Si3N4 [P6_3/m], beta-Si3N4 structure type, [2-1-10] compression test, cell otherwise relaxed; r2SCAN meta-GGA (remark: the structure may change to another form before the highest stress; past the peak, where the crystal may have given way); transverse strain perpendicular to the loading direction and to [0001] at 26% compressive strain: -7.0 %
amorphous In-Ga-Zn oxide (In:Ga:Zn = 2:1:1), O atom (bonded to 2 In, 1 Ga and 1 Zn at 1.91 to 2.20 Å), defect-free, quenched sample 1; r2SCAN with semicore states (remark: such values missed their lab check; a learned potential made the glass; the sign means little, as η is near 1); ¹⁷O quadrupolar coupling constant C_Q: 1.17 MHz
amorphous InGaZnO4 with a low mass density of 5.53 g cm⁻³, Ga atom (bonded to 4 O at 1.78 to 1.97 Å), quenched sample no. 8, free of defects; r2SCAN with semicore states (remark: such values missed their lab check; a learned potential made the glass; the sign means little, as η is near 1); ⁷¹Ga quadrupolar coupling constant C_Q: -23.2 MHz
vacant O site near the boundary between non-crystalline Al2O3 and non-crystalline InGa3Zn2O8, at a depth of 0.4 Å in amorphous Al2O3 from interface 2; r2SCAN meta-GGA (remark: one site in one model; shallow levels aren't counted; includes a wider rearrangement of the stack; a lower structure may be missing); q for E_VBM ≤ E_F ≤ E_CBM in a-InGa3Zn2O8: 2 e
intermediate of the gas-phase oxidative addition MoCp(CO)(NO) + H2 → MoH2Cp(CO)(NO), S = 0, new bonds formed and old bonds not yet broken; ωB97X-D3(BJ); H–H distance (breaking bond): 0.91 Å; H–H Mayer bond order (breaking bond): 0.54; Mo–H distance for the shorter bond formed in the reaction: 1.78 Å; molybdenum–hydrogen Mayer bond order for the shorter bond formed during the reaction: 0.43; Mo···H separation for the longer bond made in the reaction: 1.80 Å; Mo–H bond order (Mayer) for the longer of the bonds formed in the reaction: 0.40
Cl adatom on bare TiN(111), Ti-terminated; RPBE (remark: the same calculation in r2SCAN+rVV10 missed its lab check on barriers; the program warned about an electronic state; the slab's magnetism may be an artefact); surface migration energy by the hopping mechanism, easiest direction: 0.251 eV
vacancy-compensated Ba-doped Pca2₁ HfO2, Ba on 3.12% of cation sites and vacancies on 1.56% of O sites, uniform switching through the tetragonal structure, (001) film, ε_biax = +2%, one quasirandom Hf31BaO63 cell; DFT-LDA (remark: not checked against measurements; the tetragonal structure is no minimum here, so the path may pass by others); energy difference between the reversed and initial states at fixed dopant positions: 39.6 meV per formula unit; spontaneous polarization P_s (half the switched charge along c): 45.7 μC/cm²
the aqueous equilibrium [MoO3(OH)]⁻ + C2H5NO2 ⇌ [MoO3(C2H4NO2)(H2O)]⁻, ligand, in any protonation state: glycinate; ωB97M-V/SMD//B3LYP-D4 with no outer waters (remark: not checked against measurements, and ωB97M-V/SMD's mean absolute error on binding constants is 8.1 log units); logarithmic equilibrium constant log K at 25 °C: -1.5; standard reaction Gibbs energy at 25 °C: 8.7 kJ/mol